Calculated properties

| formula | space group | system | method | remark | energy of formation [eV/atom] |
|---|---|---|---|---|---|
| cubic Y₄RhAl | F4̄3m | - | MS0 | doubtful: it includes the strain energy of another functional's geometry | -0.5 |
| In2AlN2As | Imm2 | - | r2SCAN meta-GGA | - | -0.4 |
| triclinic CuInSeS | P1 | - | r2SCAN meta-GGA | - | -0.6 |
| Zr3S2Se3Te | Cm | - | mBEEF | doubtful: it includes the strain energy of another functional's geometry | -1.5 |
| Ir4PbGe3 | Pm | - | DFT-LDA | doubtful: it includes the strain energy of another functional's geometry | 0.0 |
| Mg2SnGeN4 | Pc | - | WC | doubtful: it includes the strain energy of another functional's geometry | -0.5 |
| K2CaSn2S4 | C2/m | - | DFT (PBEsol) | - | -1.1 |
| orthorhombic Ir₃WO₈ | Immm | - | OFR2 | doubtful: it includes the strain energy of another functional's geometry | -1.2 |
| Ca5Ir3S12 | P-62m | - | SevenNet-l3i5 (machine-learned potential) | - | -1.1 |
| tetragonal Ti₃Se₂ | I4/mmm | 2D form, 1 layer | rVV10 | - | -0.8 |
| tetragonal Zn₂GeSe₄ | I4̄2d | - | DFT (PBEsol) | - | -0.4 |
| orthorhombic Mn₈GaGe₃ | Amm2 | - | r2SCAN meta-GGA | - | -0.1 |
| rhombohedral Hf₂GaN | R3̄m | - | HSE06 hybrid DFT | doubtful: it includes the strain energy of another functional's geometry | -1.1 |
| hexagonal SrCu₃ | P6₃/mmc | - | DFT (PBEsol) | - | 0.0 |
| Ti3Nb3C2 | Pmm2 | - | SCAN | doubtful: it includes the strain energy of another functional's geometry | -0.4 |
| tetragonal In₂SnSe | I4̄2d | - | PET-OMat-S+D3(BJ) (machine-learned potential) | - | -0.2 |
| triclinic BiTeSe₄ | P1̄ | 2D form, 1 layer | r2SCAN-L | doubtful: it includes the strain energy of another functional's geometry | 0.0 |
| cubic Ba₂SrMnS₆ | Fm3̄m | - | OFR2 | doubtful: it includes the strain energy of another functional's geometry | -1.4 |
| monoclinic Zr₂TiN₂ | C2/m | - | r2SCAN meta-GGA | - | -1.7 |
| Zr4HF3 | I-42m | - | DFT (PBEsol) | - | -1.6 |
| monoclinic Ag₄Te₃SeS₂ | Cm | - | PET-OMat-S (machine-learned potential) | - | 0.0 |
| In5AlAs4Sb2 | Pm | - | r2SCAN meta-GGA | - | -0.3 |
| monoclinic In₆P₄SbAs | Pm | - | DFT (PBEsol) | - | -0.2 |
| monoclinic CsRbIn₂O₂ | Cm | - | optB86b-vdW | doubtful: it includes the strain energy of another functional's geometry | -1.2 |